Computed values

We ran r²SCAN on the (010) surface of Sr3CaSn4O12 (space group Pm) (ending in Sr2O2 over 2 O, from the bulk band edges) and found that its electron affinity is 1.58 eV. When a beta-AgCuPO$_4$(001) slab (terminated by Cu over 2 O, from the bulk band edges) is calculated with HSE06, the electron affinity is 4.53 eV. We ran HSE06 on an InSiS$_3$(2$\bar{1}$$\bar{1}$5) slab (space group P$\bar{3}$1m, no. 162) (terminated by S (out of In$_2$S$_6$) over 3 S (out of In$_2$S$_6$), Si, In$_2$S$_3$ (out of In$_2$S$_6$), Si, Si, In$_2$S$_5$ (out of In$_2$S$_6$) and Si, from the bulk band edges) and found that its electron affinity is 5.18 eV. When a Ca$_3$Al$_2$TiO$_8$(001) slab (space group P2$_1$, no. 4) (terminated by 2 O over Ti, from the bulk band edges) is calculated with HSE06, the electron affinity is 2.54 eV. We ran r²SCAN on a Sr$_2$RhO$_3$(001) slab (space group Immm, no. 71) (terminated by O over Sr, from the bulk band edges) and found that its electron affinity is 2.18 eV. We ran HSE06 on a Ba$_6$As$_2$PN(011) slab (space group P2$_1$/c, no. 14) (terminated by half a layer of Ba over Ba, from the bulk band edges) and found that its electron affinity is 1.79 eV. When a BaCu$_2$F$_8$(20$\bar{1}$) slab (space group C2, no. 5) (terminated by F over F and Cu, from the bulk band edges) is calculated with r²SCAN, the electron affinity is 7.58 eV. When a Cs$_2$NaCo(CN)$_6$(010) slab (space group P2$_1$/c, no. 14) (terminated by N over N, C and C, from the bulk band edges) is calculated with HSE06, the electron affinity is 2.13 eV.